Simulation summary

[LAK on r2SCAN geometries] a-InGaZnO₄, In atom (bonded to 5 O; 3.78 Å from the defect) at an O vacancy holding one H (charge +1; as H on metal; the missing O was bonded to 1 In, 1 Ga and 1 Zn; nearest metals Ga at 1.8 Å, Zn at 2.1 Å, In at 2.4 Å, Zn at 3.0 Å and Ga at 3.5 Å) (remark: such values missed their lab check, which had only other elements; a learned potential made the glass; includes a lasting rearrangement of the glass; the sign means little, as η is near 1): indium-115 quadrupolar coupling C_Q = 180 MHz
[HSE06 on r2SCAN geometries] amorphous multicomponent oxide with In, Ga and Zn cations in a mole ratio of 1:2:1, In atom (bonded to 5 O; 3.37 Å from the defect) at interstitial H (charge -1; as a hydroxyl; nearest metals Ga at 2.4 Å, In at 2.5 Å, Ga at 3.0 Å, In at 3.3 Å and Ga at 3.3 Å) (remark: such values missed their lab check, which had only other elements; a learned potential made the glass; metals trap two of the electrons, and in HSE06 such forms are almost never as stable as charge +1; includes a lasting rearrangement of the glass): indium-115 quadrupolar coupling C_Q = -169 MHz
[r2SCAN] a-In₂O₃, In atom (bonded to 5 O; 2.33 Å from the defect) at an O vacancy holding one H (charge -1; as H on metal; the missing O was bonded to 3 In; nearest metals In at 1.4 Å, In at 1.9 Å, In at 2.3 Å, In at 3.1 Å and In at 3.8 Å) (remark: such values missed their lab check, which had only other elements; a learned potential made the glass; metals trap two of the electrons, and in HSE06 such forms are almost never as stable as charge +1): indium-115 quadrupolar coupling C_Q = -229 MHz, asymmetry parameter of the nuclear quadrupole interaction = 0.80
[r2SCAN] amorphous oxide of In and Ga in the atomic ratio 1:1, In atom (bonded to 6 O; 3.46 Å from the defect) at an O vacancy holding one H (charge -1; as H on metal; the missing O was bonded to 3 In; nearest metals In at 1.6 Å, In at 2.1 Å, Ga at 3.1 Å, In at 3.5 Å and In at 3.6 Å) (remark: such values missed their lab check, which had only other elements; a learned potential made the glass; it may ionize in a larger cell; metals trap two of the electrons, and in HSE06 such forms are almost never as stable as charge +1): indium-115 quadrupolar coupling C_Q = -354 MHz, asymmetry parameter of the nuclear quadrupole interaction = 0.33
[LAK on r2SCAN geometries] amorphous In-Ga oxide (In:Ga = 3:1), In atom (bonded to 5 O; 2.63 Å from the defect) at an O vacancy holding one H (charge -1; as H on metal; the missing O was bonded to 3 In and 1 Ga; nearest metals Ga at 1.3 Å, In at 1.7 Å, In at 2.6 Å, In at 2.6 Å and In at 3.7 Å) (remark: such values missed their lab check, which had only other elements; a learned potential made the glass; metals trap two of the electrons, and in HSE06 such forms are almost never as stable as charge +1): indium-115 quadrupolar coupling C_Q = -191 MHz
[HSE06 on r2SCAN geometries] amorphous multicomponent oxide with In, Ga and Zn cations in a mole ratio of 10:1:1, In atom (bonded to 5 O and 1 H; to 6 O without the defect; 2.01 Å from the defect) at an O vacancy holding one H (charge -1; as H on metal; the missing O was bonded to 3 In; nearest metals In at 2.1 Å, In at 2.2 Å, In at 2.4 Å, Ga at 2.9 Å and In at 3.5 Å) (remark: such values missed their lab check, which had only other elements; a learned potential made the glass; it may ionize in a larger cell; metals trap two of the electrons, and in HSE06 such forms are almost never as stable as charge +1; includes a lasting rearrangement of the glass): indium-115 quadrupolar coupling C_Q = 67 MHz
[HSE06 on r2SCAN geometries] amorphous oxide of In and Zn in the atomic ratio 1:2, In atom (bonded to 6 O at 2.14 to 2.27 Å) (the higher in coupling of 2 such), pristine, quenched model 2 (remark: such values missed their lab check, which had only other elements; a learned potential made the glass): indium-115 quadrupolar coupling C_Q = 113 MHz
[r2SCAN] amorphous In-Ga-Zn oxide (In:Ga:Zn = 4:2:3), In atom (with a share of the trapped electrons; neighbours O at 2.13, 2.14, 2.14 and 2.32 Å; nearest metal Ga at 2.61 Å; 4.18 Å from the defect) at interstitial H (charge -1; as a hydroxyl; nearest metals Zn at 2.3 Å, Ga at 2.3 Å, Zn at 2.6 Å, Zn at 2.7 Å and In at 2.7 Å) (remark: such values missed their lab check, which had only other elements; a learned potential made the glass; metals trap two of the electrons, and in HSE06 such forms are almost never as stable as charge +1): indium-115 quadrupolar coupling C_Q = -258 MHz, asymmetry parameter of the nuclear quadrupole interaction = 0.25
[r2SCAN with semicore states] amorphous multicomponent oxide with In, Ga and Zn cations in a mole ratio of 2:1:1, In atom (bonded to 5 O at 2.05 to 2.48 Å), pristine, quenched model 4 (remark: such values missed their lab check, which had only other elements; a learned potential made the glass): indium-115 quadrupolar coupling C_Q = -324 MHz
[LAK on r2SCAN geometries] amorphous multicomponent oxide with In, Ga and Zn cations in a mole ratio of 3:1:1, In atom (bonded to 5 O at 2.06 to 2.34 Å), pristine, quenched model 4 (remark: such values missed their lab check, which had only other elements; a learned potential made the glass): indium-115 quadrupolar coupling C_Q = 198 MHz
[LAK on r2SCAN geometries] amorphous oxide of In and Zn in the atomic ratio 1:3, In atom (bonded to 6 O; 3.16 Å from the defect) at an O vacancy holding one H (charge -1; as H on metal; the missing O was bonded to 1 In and 3 Zn; nearest metals Zn at 1.5 Å, Zn at 2.0 Å, Zn at 2.1 Å, In at 2.1 Å and In at 3.5 Å) (remark: such values missed their lab check, which had only other elements; a learned potential made the glass; it may ionize in a larger cell; metals trap two of the electrons, and in HSE06 such forms are almost never as stable as charge +1): indium-115 quadrupolar coupling C_Q = -337 MHz
[HSE06 on r2SCAN geometries] amorphous oxide of In and Ga in the atomic ratio 2:1, In atom (bonded to 5 O at 2.12 to 2.25 Å), pristine, quenched model 1 (remark: such values missed their lab check, which had only other elements; a learned potential made the glass; the sign means little, as η is near 1): indium-115 quadrupolar coupling C_Q = -236 MHz
[LAK on r2SCAN geometries] amorphous In-Ga-Zn oxide (In:Ga:Zn = 2:2:1), In atom (bonded to 6 O; 2.60 Å from the defect) at interstitial H (charge -1; as a hydroxyl; nearest metals Ga at 2.3 Å, In at 2.6 Å, In at 2.7 Å, Ga at 2.7 Å and In at 2.9 Å) (remark: such values missed their lab check, which had only other elements; a learned potential made the glass; the structure isn't a minimum in HSE06; metals trap two of the electrons, and in HSE06 such forms are almost never as stable as charge +1; the sign means little, as η is near 1): indium-115 quadrupolar coupling C_Q = -183 MHz
[r2SCAN] amorphous multicomponent oxide with In, Ga and Zn cations in a mole ratio of 1:4:1, In atom (bonded to 6 O; 2.67 Å from the defect) at interstitial H (charge +1; as a hydroxyl; nearest metals In at 2.5 Å, In at 2.7 Å, Ga at 3.0 Å, In at 3.2 Å and In at 3.3 Å) (remark: such values missed their lab check, which had only other elements; a learned potential made the glass): indium-115 quadrupolar coupling C_Q = -159 MHz, asymmetry parameter of the nuclear quadrupole interaction = 0.67
[r2SCAN with semicore states] amorphous In-Zn oxide (In:Zn = 1:1), In atom (bonded to 5 O at 2.07 to 2.29 Å), defect-free, quenched sample 4 (remark: such values missed their lab check, which had only other elements; a learned potential made the glass): indium-115 quadrupolar coupling C_Q = -199 MHz
[r2SCAN] amorphous multicomponent oxide with In, Ga and Zn cations in a mole ratio of 5:1:3, In atom (with a share of the trapped electrons; neighbours O at 2.10, 2.37 and 2.41 Å; nearest metal In at 3.01 Å; 1.69 Å from the defect) at an O vacancy (charge 0; the missing O was bonded to 3 In and 1 Zn; nearest metals In at 1.7 Å, In at 1.9 Å, Zn at 2.2 Å, In at 2.7 Å and In at 3.5 Å) (remark: such values missed their lab check, which had only other elements; a learned potential made the glass): indium-115 quadrupolar coupling C_Q = -372 MHz, asymmetry parameter of the nuclear quadrupole interaction = 0.42
[r2SCAN] amorphous multicomponent oxide with In, Ga and Zn cations in a mole ratio of 1:3:2, In atom (bonded to 6 O; 2.70 Å from the defect) at an O vacancy holding two H (charge +2; as one H on metal and a hydroxyl; the missing O was bonded to 2 Ga and 1 Zn; nearest metals Ga at 1.7 Å, Zn at 1.9 Å, Ga at 2.5 Å, Ga at 3.1 Å and In at 3.5 Å) (remark: such values missed their lab check, which had only other elements; a learned potential made the glass): indium-115 quadrupolar coupling C_Q = 273 MHz, asymmetry parameter of the nuclear quadrupole interaction = 0.35
[r2SCAN] amorphous In-Ga-Zn oxide (In:Ga:Zn = 3:1:2), In atom (bonded to 6 O at 2.13 to 2.28 Å), defect-free, quenched sample 1 (remark: such values missed their lab check, which had only other elements; a learned potential made the glass): indium-115 quadrupolar coupling C_Q = 155 MHz, asymmetry parameter of the nuclear quadrupole interaction = 0.63
[LAK on r2SCAN geometries] amorphous multicomponent oxide with In, Ga and Zn cations in a mole ratio of 4:1:1, In atom (bonded to 5 O and 1 H; to 6 O without the defect; 2.07 Å from the defect) at an O vacancy holding one H (charge -1; as H on metal; the missing O was bonded to 3 In and 1 Zn; nearest metals Zn at 1.6 Å, In at 2.1 Å, In at 2.2 Å, In at 3.6 Å and In at 3.7 Å) (remark: such values missed their lab check, which had only other elements; a learned potential made the glass; it may ionize in a larger cell; metals trap two of the electrons, and in HSE06 such forms are almost never as stable as charge +1; includes a lasting rearrangement of the glass): indium-115 quadrupolar coupling C_Q = -134 MHz